DFT results

[r2SCAN] rhombohedral CaScSe2 [R-3m, No. 166], (11-20) surface plane, thickness t = 5.9 Å: surface energy σ = 0.91 J/m2
[SCAN] orthorhombic LiTaO3 [Cmcm, No. 63], (010) surface plane, thickness t = 3.8 Å (remark: doubtful: it includes the strain energy of another functional's geometry): surface energy σ = 3.41 J/m2
[r2SCAN] tetragonal Ag9Cu [P4/m, No. 83], (101) surface plane, thickness t = 6.8 Å: surface energy σ = 1.13 J/m2
[HSE12s+SOC] WIr2Al [P4/mmm], (110) surface, 6.0 Å film (remark: doubtful: it includes the strain energy of another functional's geometry): surface energy σ = 3.26 J/m2
[HSE06] tetragonal Cr4Al [I4/m, No. 87], (110) surface plane, thickness t = 18.1 Å (remark: doubtful: it includes the strain energy of another functional's geometry): surface energy σ = 3.68 J/m2
[r2SCAN] CsTlTeSe2 [C2/m], (010) surface, 8.1 Å film: surface energy σ = 0.25 J/m2
[PET-OMat-S (machine-learned potential)] tetragonal Pt5Zn4Ga [P4/mmm, No. 123], (101) surface plane, thickness t = 11.2 Å: surface energy σ = 1.37 J/m2
[HISS] cubic MgHfCuZn [F-43m, No. 216], (110) surface plane, thickness t = 6.7 Å (remark: doubtful: it includes the strain energy of another functional's geometry): surface energy σ = 1.65 J/m2
[HSE06] orthorhombic NiSn2 [Pnma, No. 62], (010) surface plane, thickness t = 8.0 Å (remark: doubtful: it includes the strain energy of another functional's geometry): surface energy σ = 0.85 J/m2
[PBEsol] trigonal NaCu4S4 [P-3m1, No. 164], (11-20) surface plane, thickness t = 7.5 Å: surface energy σ = 0.50 J/m2
[r2SCAN] orthorhombic Sc2Pt5Zn [Pbam, No. 55], (100) surface plane, thickness t = 13.9 Å: surface energy σ = 2.06 J/m2
[PET-OMat-S (machine-learned potential)] orthorhombic Pd6Au5In [Immm, No. 71], (001) surface plane, thickness t = 18.7 Å: surface energy σ = 1.13 J/m2
[r²SCAN+SOC] TaRu3Si2 [P4/mmm], (101) surface, 11.1 Å film (remark: doubtful: it includes the strain energy of another functional's geometry): surface energy σ = 2.67 J/m2
[PBEsol] LaRuCoB2 [I-4m2], (100) surface, 9.4 Å film: surface energy σ = 2.38 J/m2
[PET-OMat-S (machine-learned potential)] trigonal PtNiAgAl3 [P3m1, No. 156], (11-20) surface plane, thickness t = 4.3 Å: surface energy σ = 1.32 J/m2
[LDA] orthorhombic Ca2Zn3Ge [Pmc21, No. 26], (010) surface plane, thickness t = 7.7 Å (remark: doubtful: it includes the strain energy of another functional's geometry): surface energy σ = 1.38 J/m2
[HSE06] Ta3AsP2 [P-6m2], (11-20) surface, 6.6 Å film (remark: doubtful: it includes the strain energy of another functional's geometry): surface energy σ = 2.54 J/m2
[PBEsol] TiNb5 [Cmmm], (100) surface, 9.2 Å film: surface energy σ = 2.23 J/m2
[PBEsol] tetragonal BaNiGe [P4/nmm, No. 129], (100) surface plane, thickness t = 10.3 Å: surface energy σ = 0.75 J/m2
[r2SCAN] trigonal Sr2CaO3 [P-3m1, No. 164], (10-10) surface plane, thickness t = 6.1 Å: surface energy σ = 1.61 J/m2
[r2SCAN] trigonal Mg3IrCu2 [P-3m1, No. 164], (10-10) surface plane, thickness t = 3.8 Å: surface energy σ = 1.24 J/m2
[BEEF-vdW] orthorhombic AuCu4 [Immm, No. 71], (010) surface plane, thickness t = 7.1 Å (remark: doubtful: it includes the strain energy of another functional's geometry): surface energy σ = 1.26 J/m2 [experimental value: Cu0.8Au0.2 (alloy): mean surface energy 1.16 J/m² (1123 K)]
[MACE-MPA-0 (machine-learned potential)] B2 LiTl, (110) surface plane, thickness t = 7.2 Å: surface energy σ = 0.45 J/m2
[LDA] RbFeS2 [C2/c], (001) surface, 9.5 Å film (remark: doubtful: it includes the strain energy of another functional's geometry): surface energy σ = 0.75 J/m2